Simulation summary

compound & case & method & remark & result \\
\hline
α-AlF$_{3}$(01$\bar{1}$2), 5c site & reaction Al(C2H5)* + F* + Zn(C2H5)2(g) → Al(C2H5)2* + ZnF(C2H5)(g) at a top Al atom (originally bonded to 5 F), in-plane supercell area: 1.92 nm2 & rev-vdW-DF2//r2SCAN+rVV10 & not checked against measurements; a state may be metastable & reaction energy ΔE for taking up the ligand 2.36 eV \\
CF$_{2}$ adsorbed on Si(100)-(2×1) with one OH and one H per dimer, all OH on the same side of the row & adsorbed without dissociation, 0.85/nm² & CCSD(T)-corrected RPA+rSE//r2SCAN+rVV10 & not checked against measurements; at best metastable, as a reacted form is lower in r2SCAN+rVV10 & adsorbate binding energy E$_{b}$ (more negative = stronger binding) -0.35 eV \\
C2H5 adsorbed on Si-terminated Mo3Si(110) & - & r2SCAN+rVV10//rev-vdW-DF2 & the same calculation in rev-vdW-DF2 missed its lab check & reaction energy of formation from gaseous CH$_{4}$ and gaseous H$_{2}$ 0.86 eV \\
bare Co(0001) & bis(ethylcyclopentadienyl)ruthenium adsorbed on a full inhibitor layer of acetylacetone (enol) (bound by Hacac → C5H7O2* + ½ H2; 2.7 per nm²), less one molecule per cell,, 1.47 nm² cell, gas at 10 Pa & transition-state theory on r2SCAN+rVV10 & not checked against measurements; with estimated vibrations & common logarithm of the fraction of sites occupied by the intact molecule at equilibrium at 250 °C, disregarding reactions -5.5 \\
B-precovered Mo(110) (23.2 B per nm²) with adsorbed MoO$_{2}$Br$_{2}$ & periodic surface cell of 1.12 square nanometres & RPBE//rev-vdW-DF2 & the same calculation in rev-vdW-DF2 missed its lab check on clean surfaces; it may split as it lands; it binds differently on the clean surface & adsorption energy relative to that on the clean surface (positive = destabilized) 3.60 eV \\
C54 TiSi$_{2}$ & Re-for-Ti substitution & RPBE & not checked against measurements & minimum principal component of the elastic dipole tensor (positive = expansive) -5.4 eV; intermediate eigenvalue of the elastic dipole tensor (positive for lattice expansion) -5.2 eV; maximum eigenvalue of the elastic dipole tensor P$_{ij}$ (positive = expansive) -4.1 eV \\
a-SiN:H with 20 at.% H (Si$_{44}$N$_{62}$H$_{26}$ model) & reaction Si-H + H2S → Si-SH + H2 of one molecule with one Si-H bond, at one Si–H bond of length 1.47 Å chosen for a low saddle-point energy, with nearest neighbours 1 H and 3 N for the attacked atom and 1 Si for the leaving atom & transition-state theory on r2SCAN+rVV10 & not checked against measurements; the glass is a bond-switching model; other bonds change too; no tunnelling or back reaction & log10 of the frequency factor in s⁻¹ at 25 °C, zero-point term included 12.7; log10 of the reaction rate constant k in s⁻¹ at 400 °C, starting from the molecular precursor state beside the bond -3.3; log10 of the number of reactions per bond per second at 400 °C when equilibrated with the gas at 1 bar -4.8; log10 of the frequency factor in s⁻¹ at 400 °C, zero-point term included 12.1; log10 of the reaction rate constant k in s⁻¹ at 900 °C, starting from the molecular precursor state beside the bond 3.1; log10 of the number of reactions per bond per second at 900 °C when equilibrated with the gas at 1 bar -0.3 \\
gaseous Sb(CF3) & name: (trifluoromethyl)antimony & ωB97X-D3(BJ) & - & Hirshfeld charge of the antimony atom 0.19 e; Hirshfeld (stockholder) charge of the trifluoromethyl moiety -0.19 e; net Hirshfeld spin population at the Sb site 1.90; Hirshfeld spin on the CF3 fragment 0.10 \\